Calculated properties

GaO (Imm2), (121) surface
functional: r2SCAN
surface energy: 1.1 J/m2

Zr$_{3}$NbN$_{4}$ (No. 221)
functional: r2SCAN
energy of formation: -1.7 eV/atom

Ba$_{4}$Hf$_{3}$TaO$_{12}$ (No. 229)
functional: r2SCAN
root-mean-square Fermi velocity: 4.16 10⁵ m/s
plasma frequency along a: 2.55 eV
plasma frequency along b: 2.55 eV
plasma frequency along c: 2.55 eV

tetragonal Mo5Si3 (I4/mcm)
functional: linear response in r²SCAN
electron-phonon coupling λ: 0.48

2H-SnS$_{2}$
functional: r²SCAN with the gap of HSE06, with independent particles
highest principal refractive index at 1550 nm: 2.74

GeSe (No. 63)
functional: r²SCAN+D4
density: 4.74 g/cm³
energy above competing phases: 21 meV/atom
states at Fermi level: 0.07 per eV per atom
experimental value: GeSe (orthorhombic, Pnma): density = 5.56 g/cm³

LiAlTi$_{2}$N$_{4}$ (No. 10)
functional: G0W0 from HSE06 with spin-orbit coupling
inversion energy by G0W0 (negative if inverted): 1.00 eV
margin of the class by G0W0: 1.00 eV

HfTeS (No. 164)
functional: anisotropic Eliashberg theory in r²SCAN
superconducting temperature by anisotropic Eliashberg theory in r2SCAN: 0.1 K

Tb2BeAl2B7 (Amm2)
functional: a learned potential, on a structure that the potential relaxed and DFT didn't
volume by a learned potential, on a structure that it relaxed and DFT didn't: 10.50 Å³ per atom
formation energy by a learned potential, on a structure that it relaxed and DFT didn't: -0.457 eV per atom
energy above rivals by a learned potential, on a structure that it relaxed and DFT didn't: 38 meV per atom

Ti$_{3}$O$_{5}$ (No. 12)
functional: r2SCAN
net moment: 0.2 μB/atom

ReMn$_{3}$Al$_{5}$Si$_{3}$ (No. 99)
functional: r2SCAN
density: 6.13 g/cm³
energy above competing phases: 55 meV/atom
cohesive energy: 4.40 eV/atom
states at Fermi level: 0.13 per eV per atom

LiMg$_{2}$Be$_{8}$AlN$_{8}$ (No. 149)
functional: r²SCAN with the gap of HSE06, with independent particles
highest principal long-wave refractive index: 2.11
energy of the single oscillator that stands for its dispersion: 10.6 eV